At the DFT-r2SCAN level, an O atom (bonded to 2 In and 1 Ga; 3.20 Å from the defect) at an O vacancy (charge 0; the missing O was bonded to 2 In, 1 Ga and 1 Zn; nearest metals Zn at 1.5 Å, Ga at 1.6 Å, In at 2.3 Å, In at 2.6 Å and Zn at 3.8 Å) in amorphous InGaZnO4 of low density (5.53 g/cm³) (remark: not checked against measurements; a learned potential made the glass; with the core hole its sign may differ) shows an initial-state O 1s binding-energy shift (relative to its element's mean in the defect-free film) of -0.09 eV and an initial-state O 1s binding-energy shift (relative to the same atom without the defect) of 0.02 eV.